Simulation summary

SiO2(101) surface (α-cristobalite) bearing 4.9 OH/nm² as single silanols, reaction O-Cu(hfac)* + H2 → O-CuH* + Hhfac (co-reactant's ligand exchange; following O-H* + Cu(hfac)2 → O-Cu(hfac)* + Hhfac; the grafted Cu is bonded to one O of the surface), surface cell area 1.63 nm² by ωB97M-V//r²SCAN+rVV10 (remark: r2SCAN+rVV10 missed its lab check on barriers) => forward reaction barrier from the adsorbed state 1.31 eV, ΔETS with reactants at infinite separation as reference 1.06 eV, Eb,rev referenced to the adsorbed products 0.10 eV, maximum uphill energy along the full pathway through desorption, from any state to any later one 1.67 eV